| compound | functional | result |
|---|---|---|
| GaAs:Zn (N_Zn = 10^20.55 cm⁻³, T_growth = 900 °C, anion share = 0.7) | Our DFT code (r2SCAN) | log10 of the holes per cm³ 20.55; log10 of the solubility per cm³ 20.75; supersaturation -0.144 eV |
| Ge with 50% Si, doped with 10^19.85 cm⁻³ Ga, grown at 900 °C | VASP (PBEsol with hybrid band edges) | log10 of the holes per cm³ 19.85; acceptor level 0.0256 eV; supersaturation -0.198 eV |
| MoTe₂:Sb (N_Sb = 10^18.4 cm⁻³, T_growth = 650 °C, anion share = 0.3) | HSE06 defect energies with mass action | log10 of the holes per cm³ 17.47; supersaturation -0.139 eV |
| 1100 °C-grown WS₂ + 30% WSe₂ alloy (anion share 0.7, Ta dopant at 10^20.6 atoms/cm³) | VASP (PBEsol with hybrid band edges) | log10 of the holes per cm³ 20.60; supersaturation -0.0375 eV |
| Al-doped 4H-SiC (10^20.25 cm⁻³) grown at 2200 °C with an anion share of 0.7 | VASP (PBEsol with hybrid band edges) | log10 of the holes per cm³ 17.74; acceptor level 0.354 eV; log10 of the compensating charge per cm³ 18.29; supersaturation -0.0494 eV |
| ZnTe, doped with 10^18.5 cm⁻³ As, grown at 900 °C with anion share 0.1 and 10^0 bar of hydrogen, annealed at 375 °C | VASP (PBEsol) | log10 of the holes per cm³ 18.44; log10 of the compensating charge per cm³ 14.09; supersaturation -0.960 eV |
| silicon containing 10^19.8 gallium atoms per cm³ and grown at 1200 °C | HSE (25% exact exchange in Si, 33% in Ge) defect energies with mass action | log10 of the holes per cm³ 19.80; supersaturation -0.148 eV |
| GaP grown in a hydrogen ambient (10^−1 bar, 720 °C, anion share 0.9) with Mg at a doping level of 10^18.3 cm⁻³ and given a post-growth anneal at 550 °C | VASP (PBEsol with hybrid band edges) | log10 of the holes per cm³ 17.82; log10 of the compensating charge per cm³ 18.01; supersaturation 0.514 eV |